A nearest-neighbor Si(Hf)–Oᵢ pair in orthorhombic hafnium dioxide (space group Pca2₁) (charge -2, at a 3-fold site of O, C1 symmetry, local vibrational mode: the highest of 3 found about its light atoms, mainly a stretch of Si-O) was studied in r2SCAN (remark: its lab check passed, but had no case like this), where its Δω_harm (²⁸Si→³⁰Si at defect Si) equals -5.9 cm⁻¹ and its harmonic wavenumber shift Δν on substituting ¹⁸O for ¹⁶O at the defect's oxygen site equals -19.6 cm⁻¹.
Mg on Ga's site next to interstitial Li in zinc-blende GaAs (space group F-43m) (charge 0, C2v symmetry, local vibrational mode: the 5th highest of 6, shared by the defect's Mg and Li) was studied in r2SCAN, where its isotope shift Δω of the harmonic mode frequency for the ⁶Li defect relative to the ⁷Li defect equals 2.9 cm⁻¹ and its harmonic isotopic frequency shift on replacing ²⁴Mg with ²⁶Mg at the defect's Mg site equals -7.7 cm⁻¹.
Within r2SCAN, a nearest-neighbor B(Ga)–Be(Ga) pair in alpha-gallium(III) nitride (charge 0, Cs symmetry, local vibrational mode: the 5th highest of 11, in a phonon gap) (remark: its lab check passed, but had no case like this) is found to have a harmonic vibrational frequency shift on substituting ¹⁰B for the defect's ¹¹B of 2.3 cm⁻¹.
Within r2SCAN, a nearest-neighbor Hᵢ–Nᵢ pair in wurtzite aluminium nitride (space group P6₃mc) (charge +1, C1 symmetry, local vibrational mode: the 2nd highest of 4, a bend or wag of H across its bond to N) is found to have a H→D isotope shift of the defect's harmonic vibrational frequency of -393.4 cm⁻¹, a harmonic H/D frequency ratio with the defect's H replaced by D of 1.339, an isotopic shift in harmonic frequency on replacing the defect's ¹⁴N with ¹⁵N of -2.3 cm⁻¹ and a ¹⁴N → ¹⁵N isotope shift of the harmonic frequency for an N atom 1.35 Å from the defect N atom of -3.4 cm⁻¹.
Within r2SCAN, a nearest-neighbor P(In)–Hᵢ pair in zinc blende indium(III) phosphide (space group F4̄3m) (charge +1, C3v symmetry, local vibrational mode: the 2nd highest of 9 found about its light atoms, a bend or wag of H across its bond to P, 2-fold degenerate) (remark: further local modes may be missing) is found to have a H→D isotope shift of the defect's harmonic vibrational frequency of -211.0 cm⁻¹ and a harmonic H/D frequency ratio with the defect's H replaced by D of 1.395.
Within r2SCAN, a nearest-neighbor Cl(C)–P(Si) pair in 4H-carborundum (4H polytype, charge +1, Cs symmetry, local vibrational mode: the 2nd highest of 3, mostly of atoms other than the defect's P, in a phonon gap) (remark: its lab check passed, but had no case like this) is found to have a harmonic wavenumber shift on replacing ¹²C with ¹³C at a neighboring site 1.81 Å from the defect P atom of -17.3 cm⁻¹.
Within r2SCAN, a nearest-neighbor Al(Ge)–N(O) pair in α-quartz germanium oxide (charge +1, C1 symmetry, local vibrational mode: the highest of 5 found about its light atoms, mainly a stretch of O-N) (remark: its lab check passed, but had no case like this) is found to have an isotopic shift in harmonic frequency on replacing the defect's ¹⁴N with ¹⁵N of -22.2 cm⁻¹ and a ¹⁶O → ¹⁸O isotope shift of the harmonic frequency for an O atom 1.34 Å from the defect N atom of -27.0 cm⁻¹.
Within r2SCAN, a nearest-neighbor Ge(Y)–N(O) pair in cubic yttrium(III) oxide (space group Ia3̄) (charge +3, C1 symmetry, local vibrational mode: the 2nd highest of 2, mainly a stretch of Ge-N) (remark: its lab check passed, but had no case like this; may lie within the host's longitudinal optical band) is found to have an isotopic shift in harmonic frequency on replacing the defect's ¹⁴N with ¹⁵N of -10.8 cm⁻¹.
A nearest-neighbor Al(In)–W(In) pair in bixbyite indium sesquioxide (space group Ia3̄) (charge +3, C1 symmetry, local vibrational mode: the only one found about its light atoms, mainly a stretch of O-Al) was studied in r2SCAN (remark: its lab check passed, but had no case like this), where its ¹⁶O → ¹⁸O isotope shift of the harmonic frequency for an O atom 1.82 Å from the defect Al atom equals -15.6 cm⁻¹.
A nearest-neighbor Mg(B)–Hᵢ pair in c-boron nitride (charge -2, Cs symmetry, local vibrational mode: the 2nd highest of 3, a bend or wag of H across its bond to B) was studied in r2SCAN, where its H→D isotope shift of the defect's harmonic vibrational frequency equals -590.6 cm⁻¹ and its harmonic H/D frequency ratio with the defect's H replaced by D equals 1.380.
Within r2SCAN, a nearest-neighbor Hf(Al)–N(O) pair in rhombohedral lanthanum aluminum oxide (space group R3̄c) (charge +2, C1 symmetry, local vibrational mode: the only one found about its light atoms) (remark: its lab check passed, but had no case like this) is found to have an isotopic shift in harmonic frequency on replacing the defect's ¹⁴N with ¹⁵N of -14.8 cm⁻¹.
A nearest-neighbor C(O)–Y(Zr) pair in hafnium zirconate (space group Pc) (polar orthorhombic phase, Hf and Zr in alternate (001) planes, charge -1, at a 4-fold site of O, C1 symmetry, local vibrational mode: the only one, an asymmetric Hf-C-Zr stretch) was studied in r2SCAN (remark: its lab check passed, but had no case like this), where its harmonic vibrational frequency shift on substituting ¹³C for the defect's ¹²C equals -27.6 cm⁻¹.